DFT results

HSE06 gives SrCuIrGe$_2$ [I$\bar{4}$m2, #119] a ΔE$_f$ of -0.46 eV/atom.

GGA-PBEsol predicts that NiBi2 [C2/m] has a density of states within about 0.2 eV of the Fermi energy of 0.454 states/eV per atom.

r²SCAN predicts that MgAl$_2$HfO$_6$ [R3, #146] has an electron effective mass m* of 0.84 m₀.

r²SCAN+SOC gives Ga$_5$N$_2$PAs$_2$ [Cm, #8] a direction-averaged hole mass m$_h$ (harmonic mean) of 0.127 m₀.

LDA gives Ga$_2$AlBAs$_4$ [P$\bar{4}$2m, #111] an aggregate shear-wave velocity V$_S$ of 3.260 km s⁻¹ and a Θ$_D$ (elastic) of 399.1 K.

r²SCAN gives Hf$_4$TaNbC$_6$ [C2/m, #12] a V/N of 12.0 Å³/atom.

SevenNet-l3i5 (machine-learned potential) predicts that RbCsCd$_2$As$_2$ [P$\bar{3}$m1, #164] (remark: without LO-TO splitting) has a top zone-centre optical mode of 161 cm⁻¹.

PBEsol+SOC gives RbY2InS4 [P-6m2] a Θ$_D$ (elastic) of 287.2 K.